Computed values

hexagonal NaNbO2 in P63/mmc / DFT-PBEsol / min. optical phonon freq. at Γ (imag. as negative): 76.70 cm⁻¹ / direction-averaged optical dielectric constant: 8.033
cubic Laves phase LaAl2 in Fd-3m / DFT-PBE / min. optical phonon freq. at Γ (imag. as negative): 111.3 cm⁻¹
GeSe, 2D form, biaxially strained in plane by -1.5% / PET-OMAD-S (machine-learned potential) / min. optical phonon freq. at Γ (imag. as negative): 72.53 cm⁻¹
orthorhombic Ru2AsS in Pmm2 / SevenNet-0 (machine-learned potential) (remark: doubtful: it relaxed to a cell whose proportions differ from the given one's by over 8%) / min. optical phonon freq. at Γ (imag. as negative): -58.96 cm⁻¹
WGeSiO6 in P2 / CHGNet 0.3.0 (machine-learned potential) (remark: doubtful: it relaxed to a cell whose proportions differ from the given one's by over 8%) / min. optical phonon freq. at Γ (imag. as negative): -67.87 cm⁻¹
tetragonal Y2TiAlO6 in P4/mmm / DFT-PBE / min. optical phonon freq. at Γ (imag. as negative): -113.1 cm⁻¹
marcasite-type RuSb2 in Pnnm / rev-vdW-DF2 / min. optical phonon freq. at Γ (imag. as negative): 88.02 cm⁻¹
LiPbSi in P63/mmc, on the lattice of LiPbGe / DFT (r2SCAN) / min. optical phonon freq. at Γ (imag. as negative): 41.97 cm⁻¹
orthorhombic NbW in Cmmm, lattice fixed to that of VW / SevenNet-l3i5 (machine-learned potential) / min. optical phonon freq. at Γ (imag. as negative): 127.7 cm⁻¹
trigonal GaAlBP3 in P3m1 / PET-MAD-S 1.6 (machine-learned potential) / min. optical phonon freq. at Γ (imag. as negative): 91.66 cm⁻¹
rhombohedral Li2SbNbO6 in R-3 / DFT-PBEsol / min. optical phonon freq. at Γ (imag. as negative): 123.1 cm⁻¹
monoclinic MgCdZn2O4 in Pm / DFT-PBE / min. optical phonon freq. at Γ (imag. as negative): 36.32 cm⁻¹
C, 2D form / DFT (r2SCAN) / min. optical phonon freq. at Γ (imag. as negative): 887.5 cm⁻¹
tetragonal TiCuAl2 in P4/mmm / DFT-PBEsol / min. optical phonon freq. at Γ (imag. as negative): 162.9 cm⁻¹
tetragonal TiVCN in P4/mmm / WC / min. optical phonon freq. at Γ (imag. as negative): 253.0 cm⁻¹
cubic ReO3 in Pm-3m, +1.5% biaxial strain in the (110) plane / DFT-PBEsol / min. optical phonon freq. at Γ (imag. as negative): 332.4 cm⁻¹